Task: estimate the DFT-PBEsol result for Ag<sub>2</sub>Zn<sub>2</sub>AlGaTe<sub>6</sub> (#1) (remark: doubtful: the gap is so narrow that the bands may be inverted).
Answer: electron band mass 0.07 m0

Q: What does WC give for LuTlPo<sub>2</sub> (#166)?
A: The electron band mass is 0.37 m0.

Q: What does DFT-r2SCAN give for Rb2CuAgZn2S4 (C2/m)?
A: The electron band mass is 0.38 m0.

Task: estimate the HSE06+D3(BJ) result for InGeTe<sub>3</sub> (#162).
Answer: electron band mass 0.31 m0

Task: estimate the AM05 result for Li<sub>2</sub>PbGeS<sub>2</sub>Se<sub>2</sub> (#3).
Answer: electron band mass 0.35 m0

Q: What does DFT (LDA) give for the calcium silver selenide CaAg<sub>2</sub>Se<sub>2</sub> (#164)?
A: The electron band mass is 0.06 m0.

Task: estimate the vdW-DF-cx result for the potassium lithium tin telluride K<sub>2</sub>Li<sub>2</sub>SnTe<sub>4</sub> (#42).
Answer: electron band mass 0.42 m0

Task: estimate the DFT-r2SCAN result for SrCaSeS3 (Aem2).
Answer: electron band mass 0.48 m0

Task: estimate the rVV10 result for a sheet of CdHgTe2 (P21/c) (1 layer).
Answer: electron band mass 0.12 m0

Q: What does DFT (LDA) give for a sheet of InSb<sub>5</sub>Se<sub>4</sub>Te<sub>5</sub> (#8) (2-layer) (remark: doubtful)?
A: The electron band mass is 0.15 m0.

Task: estimate the DFT (LDA) result for a sheet of YZnPS (#166) (2-layer).
Answer: electron band mass 0.11 m0

Q: What does rVV10 give for NiS<sub>6</sub>F<sub>2</sub> (#12) (remark: not the ground state; doubtful)?
A: The electron band mass is 3.27 m0.

Task: estimate the rSCAN result for the yttrium gallium oxide YGaO<sub>3</sub> (#167).
Answer: electron band mass 0.54 m0

Task: estimate the PBEsol+D3 result for a sheet of AsSeCl (#12) (3-layer).
Answer: electron band mass 0.24 m0

Task: estimate the DFT-r2SCAN result for ilmenite-type zinc metagermanate.
Answer: electron band mass 0.25 m0

Task: estimate the DFT-r2SCAN result for NaSnF<sub>2</sub>Cl (#11).
Answer: electron band mass 0.80 m0